{"formula": "Langmuir–Hinshelwood step Al(CH3)2* + MoO2F2* → Al(CH3)2F* + MoO2F* on Mo(110)", "xc": "RPBE//rev-vdW-DF2", "remark": "only an estimate, as no saddle converged", "activation barrier from reactants adsorbed at infinite separation [eV]": 0.62}
{"formula": "the reaction cyclo[CH(O)CH2CHCHCHCH]* + O* → cyclo[CCHCH2CH(O)CHCH]* + OH* on Ru(10-15)", "xc": "rev-vdW-DF2", "remark": "this method missed its lab check", "activation barrier from reactants adsorbed at infinite separation [eV]": 1.34}